First-principles data

When a Ga atom (bonded to 4 O; 2.38 Å from the defect) at interstitial H (charge -1; as H on metal; nearest metals Zn at 1.7 Å, In at 2.0 Å, Ga at 2.4 Å, Zn at 3.0 Å and Ga at 3.1 Å) in amorphous InGaZnO4 (cooled at 3 K/ps) is calculated with LAK on r2SCAN geometries (remark: such values missed their lab check; a learned potential made the glass; usually not the lowest form at this charge), the quadrupole interaction constant C_Q of the ⁷¹Ga nucleus is -20.1 MHz.
When a Ga atom (bonded to 6 O; 2.98 Å from the defect) at interstitial H (charge -1; as H on metal; nearest metals Ga at 1.5 Å, Ga at 2.9 Å, Ga at 2.9 Å, Ga at 3.0 Å and Ga at 3.3 Å) in a-Ga₂O₃ is calculated with HSE06 on r2SCAN geometries (remark: such values missed their lab check; a learned potential made the glass; usually not the lowest form at this charge), the quadrupole interaction constant C_Q of the ⁷¹Ga nucleus is 8.5 MHz.